When B substituting for Ga in zinc blende GaSb [F-43m] (in the growth that favours it most, with chemical potentials relative to the elements of 0 eV for B and -0.42 eV for Ga) is calculated with r²SCAN+rVV10 with HSE06 band edges (remark: an unsure finite-size correction; the defect may not keep this charge in a larger cell; not checked against measurements), the charge-state -1 formation energy (EF at the VB maximum) is 2.84 eV.
We ran hybrid DFT (HSE06) on an O vacancy near the interface of monoclinic HfO2(001) on amorphous SiO2 (6.2 Å into the amorphous SiO2 from interface 1, at a site bonded to 2 Si) (remark: one site in one model; this method missed its lab check) and found that its A_iso(29Si) of the atom with the highest spin population, q = +1 is -246.2 MHz.
We ran r²SCAN-D4//ωB97X-D3(BJ) on the gas-phase bond fission of FeH2 yielding FeH + H (remark: not checked against measurements) and found that its bond cleavage energy at 0 K is 2.65 eV.
When SiC (polytype 3C, space group F-43m, dopant N, C-site dopant occupancy 3.12%, concentration 1.5×10²¹ cm⁻³) (periodic array of neutral dopants, at the undoped r2SCAN lattice, no spin-orbit coupling) is calculated with TASK on r²SCAN geometries (remark: the same calculation in HSE06 missed its lab check), the calculated band gap change of the undoped host at the same electron concentration in a jellium background is -0.045 eV, the m*e,opt of the undoped host at matched carrier density with jellium compensation is 0.346 m_0 and the unscreened plasma frequency of the undoped host with the same number of electrons in a jellium background is 2.45 eV.
When an O atom (bonded to 2 In, 1 Ga and 1 Zn; 3.08 Å from the defect) at an O vacancy (charge 0; the missing O was bonded to 1 In, 1 Ga and 2 Zn; nearest metals In at 1.7 Å, Zn at 1.9 Å, Zn at 2.1 Å, Ga at 2.6 Å and In at 3.3 Å) in amorphous form of InGaZnO4 is calculated with LAK on r²SCAN geometries (remark: such values missed their lab check; a learned potential made the glass; the sign means little, as η is near 1), the ¹⁷O quadrupolar coupling constant C_Q is -2.03 MHz.
We ran r²SCAN+rVV10 on the etch reaction LaCl3(s) + CH4(g) → LaCl2(CH3)(g) + HCl(g) of bulk solid LaCl3 [P63/m] and found that its overall energy of reaction per atom etched is 6.25 eV.
We ran HSE06 on r²SCAN+rVV10 geometries on gadolinium-doped wurtzite Al0.67Sc0.33N (16.7% of cation sites) (stress-free, one quasi-random Al24Sc16Gd8N48 cell, uniform polarization reversal through the layered hexagonal structure) (remark: 4f levels left out) and found that its calculated E_gap (at the transition state) is 1.9 eV.
We ran DFT (PBEsol) on the rutile polymorph of TiO2 ((111) film clamped to the lattice of SnO2, space group Cc, the ideal rutile cell's axes a ≤ b, single domain at 0 K and fixed strain) (remark: the same calculation in r2SCAN+rVV10 missed its lab check; the cell is polar, so this may be a frozen ferroelectric's response; undoped rutile TiO2 comes out much too soft) and found that its lowest principal value of the static dielectric constant κ is 32.5, its intermediate principal static dielectric constant is 84.3 and its largest principal zero-frequency dielectric constant is 151.